Simulation summary

formula, space group, case, functional, result
monoclinic hafnia, -, +0.5% biaxial strain in the (010) plane, PBE, electron effective mass 1.44 m_e
CuZr3, "Pm-3m, cubic", -, r2SCAN, a-axis length 4.302 Å; ρ 7.033 g/cc; mean nearest-neighbour distance 3.042 Å; shortest Cu–neighbor distance in the first coordination shell 3.042 Å; distance from Cu to its farthest first-shell neighbor 3.042 Å